Simulation summary

absorbed moisture (a single H2O, molecular or as two -OH groups) in InGaZnO4 quenched to the amorphous state at 270 K/ps, at a site beside a void where it rests at charge 0 as two hydroxyls, with O bonded to Zn at 2.12 Å, In at 2.20 Å, In at 2.26 Å, and O bonded to Zn at 1.92 Å, In at 2.10 Å | DD-PBE0 (remark: a learned potential made the glass; not checked against measurements, and a related check on crystals missed; one site in one model; includes a lasting rearrangement of the glass) | dissociation energy ΔE_diss (intact molecule → two hydroxyls): -1.01 eV
H2O/2OH defect from one additional water molecule in amorphous In-Ga-Zn-O (cation composition 2:1:2), averaged over sites lining the voids | hybrid DFT (HSE06) (remark: a learned potential made the glass; not checked against measurements, and a related check on crystals missed) | dissociation energy ΔE_diss (intact molecule → two hydroxyls): -0.20 eV
one added water molecule (whole or as two hydroxyls) in amorphous In-Zn oxide (In:Zn = 1:2), averaged over sites lining the voids | hybrid DFT (HSE06) (remark: a learned potential made the glass; not checked against measurements, and a related check on crystals missed) | dissociation energy ΔE_diss (intact molecule → two hydroxyls): -0.68 eV
H2O/2OH defect from one additional water molecule in amorphous In-Ga-Zn-O (cation composition 3:1:1), averaged over sites lining the voids | HSE06 (relaxed in HSE06) (remark: a learned potential made the glass; not checked against measurements, and a related check on crystals missed) | dissociation energy ΔE_diss (intact molecule → two hydroxyls): -0.48 eV
one added water molecule (whole or as two hydroxyls) in amorphous In-Ga-Zn oxide (In:Ga:Zn = 1:3:2), at a site beside a void where it rests at charge 0 as two hydroxyls, with O bonded to Ga at 1.91 Å, Zn at 2.05 Å, and O bonded to Zn at 2.03 Å, Zn at 2.06 Å, In at 2.17 Å | hybrid DFT (HSE06) (remark: a learned potential made the glass; not checked against measurements, and a related check on crystals missed; one site in one model; includes a lasting rearrangement of the glass) | dissociation energy ΔE_diss (intact molecule → two hydroxyls): -1.33 eV